First-principles data

Compound, Symmetry, Case, Functional, Remark, Result
tetragonal Al3Cu4, "I4/mmm, No. 139", -, DFT (PBEsol), -, D(E) averaged from about 0.2 eV below to about 0.2 eV above EF 0.192 states/eV per atom
orthorhombic CrTiTaC3, "Imm2, No. 44", same cell size and shape as CrZrTaC3, DFT (PBEsol), -, D(E) averaged from about 0.2 eV below to about 0.2 eV above EF 0.502 states/eV per atom; spin polarisation of the electronic states near the Fermi level 38.84 %; highest spin moment of any atom 2.012 μB
A15 Ta3Au, -, +2.4% axial strain along [110] at fixed cross-section, DFT (LDA), -, D(E) averaged from about 0.2 eV below to about 0.2 eV above EF 1.492 states/eV per atom
orthorhombic Mg2CdY3Cu3, "Amm2, No. 38", under biaxial strain of -2.25% in the (001) plane, DFT (LDA), -, D(E) averaged from about 0.2 eV below to about 0.2 eV above EF 0.800 states/eV per atom
orthorhombic HfIrNiSi2, "Cccm, No. 66", -, SCAN, -, D(E) averaged from about 0.2 eV below to about 0.2 eV above EF 0.373 states/eV per atom
tetragonal ZrIrAs, "P4/nmm, No. 129", -, DFT (r2SCAN), -, D(E) averaged from about 0.2 eV below to about 0.2 eV above EF 0.562 states/eV per atom
Sr2RhCoN, P4/mmm, -, DFT (PBEsol), doubtful, D(E) averaged from about 0.2 eV below to about 0.2 eV above EF 0.955 states/eV per atom
TaMoSi2C4, P3m1, at 4 GPa, vdW-DF3-opt1, -, D(E) averaged from about 0.2 eV below to about 0.2 eV above EF 0.391 states/eV per atom
trigonal PbWS2Se2, "P-3m1, No. 164", -, r2SCAN+rVV10, -, D(E) averaged from about 0.2 eV below to about 0.2 eV above EF 0.356 states/eV per atom
trigonal Rh7Ni2, "P-31m, No. 162", -, DFT (LDA), -, D(E) averaged from about 0.2 eV below to about 0.2 eV above EF 1.757 states/eV per atom; highest spin moment of any atom 0.000 μB
monoclinic Bi2RuTiO6, "C2/m, No. 12", 4 GPa, DFT (PBEsol), -, D(E) averaged from about 0.2 eV below to about 0.2 eV above EF 0.374 states/eV per atom
orthorhombic V3RhPt4, "Amm2, No. 38", -, DFT (PBEsol), -, D(E) averaged from about 0.2 eV below to about 0.2 eV above EF 1.012 states/eV per atom
cubic ScNiCoGe, "F-43m, No. 216", 15 GPa, DFT (r2SCAN), -, D(E) averaged from about 0.2 eV below to about 0.2 eV above EF 0.826 states/eV per atom; Fermi-surface average of vF 2.949 10⁵ m/s
hexagonal Hf6SnBi2, "P-62m, No. 189", -, DFT (PBEsol), -, D(E) averaged from about 0.2 eV below to about 0.2 eV above EF 0.430 states/eV per atom
rhombohedral Ti3NiS6, "R-3, No. 148", -3% [1-100] uniaxial strain, DFT (r2SCAN), -, D(E) averaged from about 0.2 eV below to about 0.2 eV above EF 0.341 states/eV per atom; ΔE vs. the undeformed cell 8.054 meV atom⁻¹; σ_uniaxial (tensile > 0) -4.990 GPa
tetragonal MnPdNiGa, "I-4m2, No. 119", under biaxial strain of +2% in the (001) plane, SCAN, -, D(E) averaged from about 0.2 eV below to about 0.2 eV above EF 0.374 states/eV per atom; Fermi-surface average of vF 6.715 10⁵ m/s; spin polarisation of the electronic states near the Fermi level 1.17 %; highest spin moment of any atom 3.849 μB
rhombohedral Mn2Ni3, "R-3m, No. 166", -, MS-PBEl, doubtful, D(E) averaged from about 0.2 eV below to about 0.2 eV above EF 1.227 states/eV per atom; highest spin moment of any atom 1.220 μB
rhombohedral CaSc2FeS6, "R-3, No. 148", -, AM05+U+SOC, -, D(E) averaged from about 0.2 eV below to about 0.2 eV above EF 0.657 states/eV per atom; highest spin moment of any atom 3.875 μB; magnitude of the largest atomic orbital magnetic moment 0.038 μB
Sn2S3Te, P3m1, +1.5% uniaxial strain along [1-100], PBEsol+D3(BJ), -, D(E) averaged from about 0.2 eV below to about 0.2 eV above EF 0.251 states/eV per atom
Ir2Ag3Cu2, C2/m, -, DFT (PBEsol), -, D(E) averaged from about 0.2 eV below to about 0.2 eV above EF 0.961 states/eV per atom
orthorhombic Hf3TiCu2, "Amm2, No. 38", -, hybrid DFT (HSE06), -, D(E) averaged from about 0.2 eV below to about 0.2 eV above EF 0.384 states/eV per atom
tetragonal Ba2HfTaO6, "P4/mmm, No. 123", -, DFT (LDA), -, D(E) averaged from about 0.2 eV below to about 0.2 eV above EF 0.218 states/eV per atom
Ca2Rh3Pt, R-3m, at 2.5 GPa, DFT (LDA), -, D(E) averaged from about 0.2 eV below to about 0.2 eV above EF 0.766 states/eV per atom
Ta3WB3, R3m, -, AM05, -, D(E) averaged from about 0.2 eV below to about 0.2 eV above EF 0.428 states/eV per atom